First-principles data

Formula, Space group, Method, Remark, Result, lab value
rhombohedral NiInO₃, #146, r²SCAN+U, -, maximum on-site magnetic moment 1.67 Bohr magnetons; saturation magnetization 0.00 T; energy advantage of parallel spin alignment over the best alternative arrangement -2 meV per magnetic atom, -
trigonal Pd₃C₂, #157, r²SCAN, the magnetic order is undecided, maximum on-site magnetic moment 0.51 Bohr magnetons; saturation magnetization 0.23 T; absolute spin polarisation at the Fermi level 80 %; energy advantage of parallel spin alignment over the best alternative arrangement 0.0 meV per magnetic atom, -
orthorhombic GaMo₃N₅, #63, r²SCAN, the magnetic order is undecided, maximum on-site magnetic moment 0.95 Bohr magnetons; saturation magnetization 0.00 T; absolute spin polarisation at the Fermi level 0.00 %; energy advantage of parallel spin alignment over the best alternative arrangement -4 meV per magnetic atom, -
tetragonal Fe₂CoAl₅, #123, r²SCAN, the magnetic order is undecided, maximum on-site magnetic moment 0.87 Bohr magnetons; saturation magnetization 0.08 T; absolute spin polarisation at the Fermi level 14 %; energy advantage of parallel spin alignment over the best alternative arrangement 0.0 meV per magnetic atom, -
MgMoO, P4/nmm, r²SCAN, the magnetic order is undecided, maximum on-site magnetic moment 0.19 Bohr magnetons; saturation magnetization 0.02 T; absolute spin polarisation at the Fermi level 6 %; energy advantage of parallel spin alignment over the best alternative arrangement 0.0 meV per magnetic atom, -
Sc3TiMnP5, P63mc, r²SCAN+rVV10, the magnetic order is undecided, maximum on-site magnetic moment 3.63 Bohr magnetons; saturation magnetization 0.28 T; absolute spin polarisation at the Fermi level 57 %; energy advantage of parallel spin alignment over the best alternative arrangement -0.2 meV per magnetic atom, -
tetragonal iron diindium tetraselenide (FeIn₂Se₄), #121, r²SCAN+rVV10, -, maximum on-site magnetic moment 3.33 Bohr magnetons; saturation magnetization 0.00 T; energy advantage of parallel spin alignment over the best alternative arrangement -11.4 meV per magnetic atom, -
Ca3RuO5, Pbcm, r²SCAN, -, maximum on-site magnetic moment 1.74 Bohr magnetons; saturation magnetization 0.00 T; energy advantage of parallel spin alignment over the best alternative arrangement -73 meV per magnetic atom, -
Pt3C, C2/m, r²SCAN, the magnetic order is undecided, maximum on-site magnetic moment 0.07 Bohr magnetons; saturation magnetization 0.03 T; absolute spin polarisation at the Fermi level 3 %; energy advantage of parallel spin alignment over the best alternative arrangement 0.0 meV per magnetic atom, -
hexagonal ferric fluoride (FeF₃), #191, r²SCAN+U, -, maximum on-site magnetic moment 4.09 Bohr magnetons; saturation magnetization 0.00 T; energy advantage of parallel spin alignment over the best alternative arrangement -124 meV per magnetic atom, "ordered moment 4.07 μB (hexagonal tungsten bronze, for Fe, neutron diffraction); FeF3 (R-3c): saturation magnetisation 0.00402 T (300 K, weak ferromagnetic moment)"
triclinic Ag₃NiPd₆Se₈, #1, r²SCAN, the magnetic order is undecided, maximum on-site magnetic moment 1.14 Bohr magnetons; saturation magnetization 0.05 T; absolute spin polarisation at the Fermi level 51 %; energy advantage of parallel spin alignment over the best alternative arrangement 1 meV per magnetic atom, -
monoclinic CoWO₃(SeO₄), #14, r²SCAN+U+rVV10, the magnetic order is undecided, maximum on-site magnetic moment 2.59 Bohr magnetons; saturation magnetization 0.00 T; energy advantage of parallel spin alignment over the best alternative arrangement -6 meV per magnetic atom, -
trogtalite (cobalt diselenide), -, revTPSS, -, maximum on-site magnetic moment 0.87 Bohr magnetons; saturation magnetization 0.22 T; absolute spin polarisation at the Fermi level 62 %; energy advantage of parallel spin alignment over the best alternative arrangement 48 meV per magnetic atom, -
monoclinic ZrV₂O₆, #14, r²SCAN+U+rVV10, -, maximum on-site magnetic moment 0.79 Bohr magnetons; saturation magnetization 0.25 T; energy advantage of parallel spin alignment over the best alternative arrangement 1 meV per magnetic atom, -
rhombohedral MnReF₆, #148, r²SCAN+U, -, maximum on-site magnetic moment 4.26 Bohr magnetons; saturation magnetization 0.21 T; energy advantage of parallel spin alignment over the best alternative arrangement 11.9 meV per magnetic atom, -
cubic CoNi₆Zn, #225, PBEsol, -, maximum on-site magnetic moment 1.68 Bohr magnetons; saturation magnetization 0.63 T; absolute spin polarisation at the Fermi level 65 %; energy advantage of parallel spin alignment over the best alternative arrangement 23 meV per magnetic atom, -